First-principles data

| formula | system | method | remark | result |
|---|---|---|---|---|
| gas-phase EI fragmentation pathway TaCl2(NH2) + e⁻ → [TaCl2]⁺ + NH2 + 2e⁻ | - | CCSD(T)//ωB97X-D3(BJ) | not checked against measurements; a ground state's spin is unsure | 0 K thermochemical threshold energy 12.21 eV |
| Si44N62H26 model of a-SiN:H with 20% hydrogen content | one CO molecule, static geometry at the minimum-energy site of one simulation cell, centre 2.26 Å from the closest atom of the guest-free glass, closest contact C···H = 2.28 Å | r2SCAN+rVV10 | the glass is a bond-switching model; for the intact gas, which may also react with the glass | net AIM charge on the molecule -0.06 e; intramolecular bond length 1.141 Å; max. glass-atom displacement 0.23 Å; strain energy stored in the glass 0.07 eV |
| gaseous Al(CH2SiMe3)Cl2⁻ | doublet, anion of: dichloro(trimethylsilylmethyl)aluminium | ωB97X-D3(BJ) | - | zero-point energy 3.831 eV |
| one F atom replacing one O atom in a-InGaZnO4 cooled at a rate of 270 K ps⁻¹ | O site originally coordinated by three Zn at 1.89, 1.95 and 2.10 Å and one In at 2.17 Å | DD-PBE0 | a learned potential made the glass; not checked against measurements; one site in one model; includes a lasting rearrangement of the glass | E_CBM - E(+1/-1) 0.28 eV |